Simulation summary

At the DFT-r2SCAN level, Ti7Mn8Sn5 (I4/m) shows a net magnetic moment μ of 0.85 μB/atom.
According to DFT-r2SCAN, CaIn3Ge4 (Pc) has a net magnetic moment μ of 0.00 μB/atom.
At the r²SCAN+rVV10 level, NiHf2GeTe5 (Cmcm) shows a net magnetic moment μ of 0.00 μB/atom.
At the DFT-r2SCAN level, MgBeAl4Si2N8 (P1) shows a net magnetic moment μ of 0.00 μB/atom.
According to DFT-r2SCAN, V4MnFe2 (C2/m) has a net magnetic moment μ of 0.00 μB/atom.
At the r²SCAN+rVV10 level, Bi (P-3c1) shows a net magnetic moment μ of 0.00 μB/atom.
At the r²SCAN+rVV10 level, Ga2O2(SeO3) (Pbcm) shows a net magnetic moment μ of 0.00 μB/atom.
At the DFT-r2SCAN level, SrLaAl (P-4m2) (remark: the magnetic order is undecided) shows a net magnetic moment μ of 0.10 μB/atom.
At the DFT-r2SCAN level, LiBe2AlO4 (R-3m) shows a net magnetic moment μ of 0.00 μB/atom.
According to DFT-r2SCAN, Li5BO4 (Pmmn) has a net magnetic moment μ of 0.00 μB/atom.
According to DFT-r2SCAN, Lu4Cu2O7 (P21/m) has a net magnetic moment μ of 0.00 μB/atom.
According to r²SCAN+rVV10, Au4(Se2)2(S2O6)Se2 (P-1) has a net magnetic moment μ of 0.00 μB/atom.
According to DFT-r2SCAN, ScMn3Si (C2/m) has a net magnetic moment μ of 0.00 μB/atom.
At the r²SCANh level, ScTa3N6 (Ia-3) shows a net magnetic moment μ of 0.00 μB/atom.
At the r²SCAN+rVV10 level, Bi2TeSe5 (P21/m) shows a net magnetic moment μ of 0.00 μB/atom.
According to r²SCAN+rVV10, Al2O2(CO3) (P21) has a net magnetic moment μ of 0.00 μB/atom.
At the DFT-r2SCAN level, CuPt2ScO6 (Pm) (remark: the magnetic order is undecided) shows a net magnetic moment μ of 0.00 μB/atom.
At the DFT-r2SCAN level, HfAlC (Pmma) shows a net magnetic moment μ of 0.00 μB/atom.
At the DFT-r2SCAN level, LiFe4N4 (P21/m) shows a net magnetic moment μ of 0.00 μB/atom.
According to r²SCAN+rVV10, Zn2Sc2S5 (P-3m1) has a net magnetic moment μ of 0.00 μB/atom.
At the DFT-r2SCAN level, chalcopyrite NaPN2 shows a net magnetic moment μ of 0.00 μB/atom.
At the r²SCAN+rVV10 level, ScVAsSe2 (P2/c) shows a net magnetic moment μ of 0.00 μB/atom.
At the r²SCAN+rVV10 level, Sn2WO4 (P42/mcm) shows a net magnetic moment μ of 0.00 μB/atom.
At the DFT-r2SCAN level, BaTeO2(SO4) (P21) shows a net magnetic moment μ of 0.00 μB/atom.